RPBE-D3//r2SCAN+rVV10 predicts that atomic O adsorbed on α-cristobalite SiO2(101) with 4.9 Si-H per nm² (surface coverage 0.61 /nm²) (remark: not checked against measurements; at best metastable, as a reacted form is lower in r2SCAN+rVV10; a bond of the surface opens) has an adsorption energy (negative if bound) of -1.30 eV and an adsorption energy (against half a free O2 molecule) of 1.59 eV.

HISS predicts that self-trapped holes (peroxide, charge state +2) in amorphous Ga-Zn-O (Ga:Zn = 1:2) (residing within a few Å of oxygen at the upper edge of the valence band, initially 1.89, 1.94, 1.96 and 1.97 Å from its bonded zinc atoms) (remark: a learned potential made the glass; not checked against measurements, and a related check on crystals missed; one site in one model) has a transition level below conduction band (+2/0) of 2.90 eV and a transition level above valence band (+2/0) of 0.76 eV.

RPBE on r2SCAN geometries gives interstitial silver diffusion in trigonal Ta2C in P-3m1 (remark: not checked against measurements; a lower, disordered structure isn't counted) a migration barrier (within the (001) plane) of 2.64 eV, a upper bound on the migration barrier (in all three dimensions) of 3.17 eV and a solution energy at the highest saddle (against bulk Ag) of 10.75 eV.

PBEsol on r2SCAN geometries predicts that cobalt diffusing by the vacancy mechanism in cubic W in Pm-3n (substituting for W, as a complex with a vacant W site) (remark: the same calculation in r2SCAN missed its lab check on differences between solutes) has an activation energy of diffusion with equilibrium vacancies of 6.54 eV and an activation energy of diffusion at a fixed vacancy concentration of 2.79 eV.

DFT-r2SCAN predicts that hydrogen at the coincidence-lattice interface of molybdenum (110) with the titanium-terminated (111) face of TiN (minimum-energy site, areal solute density 1/0.98 nm⁻², commensurate 14:13 surface cells, θ = 0.8°, ε(TiN) = 0.2%, -2.7%) (remark: an idealized interface, with no sites tried inside the TiN) has a shortest H-Ti distance from the solute of 1.98 Å, a shortest H-Mo distance from the solute of 1.99 Å, a Bader charge of the H solute of -0.65 e and a Voronoi volume of the H solute of 9.2 Å³.

transition-state theory on r2SCAN+rVV10 gives MoO2Cl2 adsorbed on a full inhibitor layer of butanoic acid (bound by nPrCOOH + OH* → C4H7O2* + H2O; 4.5 per nm²) on amorphous Al2O3 with 7.2 OH per 100 Å² of surface (1.11 nm² periodic slab, gas held at 10 Pa) (remark: not checked against measurements; one patch of a glass that a learned potential made; the slab has a lower form; with estimated vibrations) a log10 of the equilibrium fractional coverage by the intact molecule, ignoring reactions (400 °C) of -9.8.

transition-state theory on r2SCAN+rVV10 gives the reaction Si(nPr)(OMe)3 → C6H15O3Si* + H* (by C-H scission; Si(nPr)(OMe)3 = trimethoxy(propyl)silane) on clean C54-TiSi2(001) surface (1.57 nm² periodic slab, gas held at 10 Pa) (remark: this method missed its lab check on sticking probabilities; a lower, reacted state exists; includes a rearrangement of the surface; the slab has a lower form; with estimated vibrations) a Arrhenius activation energy of the reaction from the adsorbed state (250 °C) of 1.24 eV, a log10 of the prefactor of the reaction from the adsorbed state in s⁻¹ (250 °C) of 11.9 and a log10 of the rate constant of the reaction from the adsorbed state in s⁻¹ (250 °C) of 0.0.

HSE06 on r2SCAN geometries predicts that an O atom (bonded to 3 In and 1 Zn; 3.74 Å from the defect) at interstitial H (charge +1; as a hydroxyl; nearest metals In at 2.5 Å, In at 2.7 Å, Zn at 2.8 Å, In at 2.9 Å and In at 3.0 Å) in amorphous mixed oxide of indium, gallium and zinc in the atomic proportions 5:1:3 (remark: such values missed their lab check; a learned potential made the glass) has a quadrupole coupling C_Q of ¹⁷O of -2.01 MHz.